DFT results

Task: estimate the rev-vdW-DF2//r²SCAN+rVV10 result for atomic N adsorbed on bare Ge(100), with buckled dimers (p(2×2)) (coverage 0.78 per nm²) (remark: the same calculation in r2SCAN+rVV10 missed its lab check; the gap nearly closes, so it's sensitive to the cell and method; a bond of the surface opens).
Answer: energy of adsorption, negative when adsorption is favorable -4.21 eV and adsorption energy E$_{ads}$, with ½ E(N$_2$) as the adsorbate reference 0.94 eV

Task: estimate the transition-state theory on r²SCAN+rVV10 result for the reaction OH* + BuSH → SBu* + H2O (BuSH = butanethiol) on (2×1)-reconstructed Si(100) with each dimer capped by one OH and one H (OH groups all on the same side of the row) (in-plane cell area 1.18 nm², pressure of the gas 10 Pa) (remark: not checked against measurements).
Answer: E$_a$,des of the gaseous product at 250 °C (Arrhenius) 0.40 eV, log10(ν$_{des}$ / s⁻¹) of the gaseous product at 250 °C 15.9 and common logarithm of k$_{des}$ in s⁻¹ for the volatile product at 250 °C 12.0

Q: What does DFT-HSE06 give for Cu at the Ti position in tetragonal perovskite BaTiO$_3$ (remark: the perfect host is probably unstable at 0 K)?
A: The Cu–O nearest-neighbour bond length for charge -1 is 1.98 Å, the Δr(Cu) from the lattice site, q = -1 is 0.06 Å, the Cu–O nearest-neighbour bond length for charge -2 is 2.04 Å, the Δr(Cu) from the lattice site, q = -2 is 0.10 Å, the Cu–O nearest-neighbour bond length for charge -3 is 2.10 Å and the Δr(Cu) from the lattice site, q = -3 is 0.07 Å.

Task: estimate the r²SCAN+rVV10 result for the reaction S(g) → S(surface) on S/Ni(100) with 8.3 S atoms nm⁻² adsorbed on the originally clean surface (A = 0.96 nm² per surface cell) (remark: this method missed its lab check).
Answer: avg. reaction energy, zero to current coverage -5.73 eV

Q: What does r²SCAN+rVV10 give for a 6-atom Ru cluster on TiN(111), with a full layer of O in the places of the next N, and H on one O in three (lowest heaped or upright form) (remark: an idealized termination)?
A: The shortest Ru-Ru distance in the cluster is 2.26 Å, the nearest-neighbor distance to a surface O atom is 2.03 Å, the Bader net charge on the supported cluster (positive = electron-deficient) is 0.65 e, the Σm_Hirshfeld over the cluster atoms (spin only) is 3.1 Bohr magnetons and the cluster/support interaction energy with the isolated cluster kept at its adsorbed geometry (positive for attraction) is 3.66 eV.

Task: estimate the DD-r²SCAN result for a Ga-on-N antisite defect in wurtzite GaN (net magnetization 2 μB (q = +2), 3 μB (q = +1)).
Answer: mass-weighted lattice relaxation ΔQ between the +2 and +1 charge states 2.76 amu^½ Å and largest single-atom relaxation between charge states +2 and +1 0.28 Å

Q: What does transition-state theory on r²SCAN+rVV10 give for methoxo(methyl)bis(methylcyclopentadienyl)hafnium adsorbed on β-Si$_3$N$_4$(0001) surface with OH and NH densities of 6.0 and 6.0 nm⁻², respectively (in-plane cell area 1.50 nm², pressure of the gas 10 Pa) (remark: not checked against measurements; the slab has a lower form)?
A: The lg θ$_{eq}$ for molecular adsorption at 250 °C, with no reactions considered is -5.9.

Task: estimate the r²SCAN+rVV10 result for Cl at the Se position in α-GeSe.
Answer: Bader charge on Cl for defect charge state q = +1 -0.61 e and Bader charge on Cl for defect charge state q = -1 -0.66 e

Q: What does rev-vdW-DF2 give for O2 adsorbed on Ru/Si-terminated CsCl-type RuSi(110) precovered with 13.4 O per nm² (0.97 nm² cell) (remark: this method missed its lab check on clean surfaces; the surface itself rearranges; the layer rearranges into a higher form than its reference, and a lower one may exist; an adsorbed state may be short-lived; it may split as it lands; the layer has a lower arrangement that the search missed; may include a further rebuilding of the surface)?
A: The E$_{ad}$ (negative = bound) is -2.30 eV.

Task: estimate the DFT (LDA) result for P42/nmc tetragonal Hf$_{0.5}$Zr$_{0.5}$O$_2$, Co on 9.38% of cation sites, compensating O vacancies on 4.69% of O sites (no applied stress, one SQS realization with cell contents Zr$_{15}$Hf$_{14}$Co$_3$O$_{61}$) (remark: not checked against measurements).
Answer: shortest edge length of the pseudo-cubic unit cell 5.010 Å, intermediate pseudocubic lattice constant 5.019 Å and long-axis lattice parameter of the pseudocubic cell 5.093 Å

Task: estimate the r²SCAN+rVV10 result for a free-standing α-Al$_2$O$_3$(11$\bar{2}$0) thin film (corundum, R$\bar{3}$c, 6 cation layers) (indexed in a 4.8 × 4.8 × 13.0 Å basis, double-sided NH$_3$ adsorption, 2 per side per 36 Å² cell) (remark: not checked against measurements).
Answer: cation interlayer relaxation Δd_1,2 vs. bulk (counted from the surface inward, top and bottom averaged) 0.1 %, cation interlayer relaxation Δd_2,3 vs. bulk (counted from the surface inward, top and bottom averaged) 0.2 % and cation interlayer relaxation Δd_3,4 vs. bulk (counted from the surface inward, top and bottom averaged) -0.1 %

Q: What does transition-state theory on RPBE give for a lone Ru ad-atom on Co(0001) (remark: the same calculation in r2SCAN+rVV10 missed its lab check on barriers)?
A: The per-path rate constant for hopping in the lowest-barrier direction at 25 °C is 2.1e+10 s⁻¹ and the per-path rate constant for hopping in the lowest-barrier direction at 100 °C is 5.2e+10 s⁻¹.